Formula & System & Method & Remark & Initial-state ΔBE(Zn 1s) vs. the Zn mean in the defect-free film [eV] & Initial-state zinc 1s core-electron binding energy minus that of the same atom without the defect [eV] \\
\hline
low-density amorphous InGaZnO₄ (5.24 g/cm³) & Zn atom (bonded to 4 O; 3.77 Å from the defect) at interstitial H (charge +1; as a hydroxyl; nearest metals Zn at 2.5 Å, In at 2.7 Å, Zn at 3.0 Å, Zn at 3.1 Å and Ga at 3.4 Å) & r²SCAN & not checked against measurements; a learned potential made the glass; includes a lasting rearrangement of the glass; without the cell's charged background, about 0.2 eV higher per unit of positive charge; with the core hole its sign may differ & -0.26 & -0.22 \\
amorphous In-Ga-Zn oxide (In:Ga:Zn = 3:1:1) & Zn atom (bonded to 4 O; to 5 O without the defect; 2.53 Å from the defect) at an O vacancy with one H 3.4 Å away (charge -1; as H on metal; the missing O was bonded to 2 In, 1 Ga and 1 Zn; the metals nearest to the vacant site are In at 1.9 Å, In at 1.9 Å, In at 2.5 Å, Zn at 2.5 Å and Ga at 3.3 Å) & r²SCAN & not checked against measurements; a learned potential made the glass; metals trap two of the electrons, and in HSE06 such forms are almost never as stable as charge +1; without the cell's charged background, about 0.2 eV higher per unit of positive charge; with the core hole its sign may differ & 0.05 & 0.01 \\
Ga-Zn-O in the amorphous phase (Ga:Zn at. ratio 1:2) & Zn atom (bonded to 4 O; 3.29 Å from the defect) at interstitial H (charge -1; as a hydroxyl; nearest metals Zn at 2.4 Å, Zn at 2.4 Å, Ga at 2.5 Å, Zn at 2.9 Å and Zn at 3.1 Å) & r²SCAN & not checked against measurements; a learned potential made the glass; metals trap two of the electrons, and in HSE06 such forms are almost never as stable as charge +1; includes a lasting rearrangement of the glass; without the cell's charged background, about 0.2 eV higher per unit of positive charge; with the core hole its sign may differ & -0.60 & -0.04 \\
In-Zn-O in the amorphous phase (In:Zn at. ratio 1:1) & Zn atom (bonded to 4 O; 3.59 Å from the defect) at an O vacancy with one H 2.2 Å away (charge -1; as H on metal; the missing O was bonded to 2 In and 1 Zn; the metals nearest to the vacant site are Zn at 1.7 Å, In at 1.7 Å, In at 1.9 Å, Zn at 3.1 Å and Zn at 3.5 Å) & r²SCAN & not checked against measurements; a learned potential made the glass; it may ionize in a larger cell; metals trap two of the electrons, and in HSE06 such forms are almost never as stable as charge +1; without the cell's charged background, about 0.2 eV higher per unit of positive charge; with the core hole its sign may differ & 0.03 & -0.06 \\